- Na2TaBiO6 in R3: DFT (r2SCAN) cell volume per atom 12.4 Å³ per atom